First-principles data

## Ag3Zn2F8 (space group C2/m), (110) surface, 11.1 Å film
HSE06 results
remark: doubtful: it includes the strain energy of another functional's geometry
γ_surf: 0.1 J m-2

## Hf2Ir (space group I4/mmm, tetragonal), (001) face, 10.4 Å slab
MACE-MPA-0 (machine-learned potential) results
γ_surf: 1.8 J m-2